{"compound": "Ta₇Ag₆", "space_group": "R3̄m", "method": "N12", "volume [A^3/atom]": 17.3}